Calculated properties

Within rev-vdW-DF2, atomic F adsorbed on Si-terminated hexagonal MoSi2(10-11) (remark: this method missed its lab check) is found to have an adsorbate binding energy (negative = attractive) of -5.12 eV and an energy of formation from HF(g) and H2(g) of -1.23 eV.
Within r2SCAN+rVV10, SF6 adsorbed on α-cristobalite SiO2(101) with 4.9 Si-CH3 per nm² (coverage 0.61 per nm², intact) is found to have a shortest non-bonded adsorbate F to surface O distance of 2.90 Å and a largest-magnitude change in S-F bond length on adsorption (signed) of -0.003 Å.
[FeF(H2O)5]²⁺(aq) (octahedral structure, 2S + 1 = 6) was studied in ωB97M-V/SMD//B3LYP-D4 with no outer waters, where its Wiberg bond index (WBI) between Fe and F equals 0.53, its lowest Wiberg index between iron and an aqua ligand equals 0.20 and its Fe–H₂O Wiberg bond order (highest value) equals 0.24.
the reaction of Ni(PF3)4(g) with SiH2I2(g) to give NiSi(s), 4 PF3(g) and 2 HI(g) was studied in r2SCAN+rVV10//rev-vdW-DF2 (remark: this method missed its lab check, putting depositions too far uphill), where its ΔE_rxn (electronic) equals 2.90 eV, its reaction free energy at 200 °C with each gas at 1 bar equals -0.22 eV, its reaction free energy at 300 °C with each gas at 1 bar equals -0.79 eV and its reaction free energy at 400 °C with each gas at 1 bar equals -1.36 eV.
Mg/Hf co-substituted wurtzite Al0.67Sc0.33N with cation-site fractions of 2.08% Mg and 2.08% Hf (fully relaxed Al30Sc16HfMgN48 supercell, one special quasi-random structure) was studied in GGA-PBEsol (remark: the same calculation in r2SCAN+rVV10 missed its lab check), where its piezoelectric coupling coefficient k_t^2 equals 26.1 %.
the aqueous cleavage of the Si-Si bond of Si(SiH3)(PH2)(OH)-SiH3 (a cluster model of silicon with phosphorus) by F⁻ (3 further explicit waters, etchant at 1 mol/L, associative path) was studied in DLPNO-CCSD(T)/CBS//B3LYP-D4 plus ωB97M-V/SMD solvation (remark: this method missed its lab check), where its Gibbs free energy of activation ΔG‡ at 25 °C for the greatest climb from the reactants or any previously reached minimum equals 71.8 kJ mol⁻¹ and its log10 of the reaction rate per bond in 1/s from the Eyring equation at 25 °C with 1 M etchant equals 0.2.
A vanadium atom occupying a hafnium lattice site in baddeleyite-type hafnium(IV) oxide (charge state +1) was studied in r²SCAN (remark: such values missed their lab check, which had only other elements; the frozen core may make Hf's shifts 10 to 20% too large), where its Hf 4f initial-state CLS (binding-energy scale, perfect-crystal reference) of one atom at a distance of 3.2 Å from the defect centre equals 0.30 eV, its initial-state Hf 4f BE shift vs. the perfect crystal (avg. of 2 atoms, 3.4 Å from defect center) equals 0.22 eV, its initial-state Hf 4f BE shift vs. the perfect crystal (avg. of 3 atoms, 3.5 Å from defect center) equals 0.10 eV, its Hf 4f initial-state CLS (binding-energy scale, perfect-crystal reference) of one atom at a distance of 3.6 Å from the defect centre equals 0.11 eV, its Hf 4f initial-state CLS (binding-energy scale, perfect-crystal reference) of one atom at a distance of 3.8 Å from the defect centre equals 0.40 eV and its Hf 4f initial-state CLS (binding-energy scale, perfect-crystal reference) of one atom at a distance of 3.9 Å from the defect centre equals 0.42 eV.
the reaction CH3C(C)C(C)CHCHCC* → CH2C(C)C(C)CHCHCC* + H* on Ru(0001) was studied in r2SCAN+rVV10//rev-vdW-DF2 (remark: not checked against measurements), where its ΔE_rxn (species adsorbed separately) equals -0.25 eV.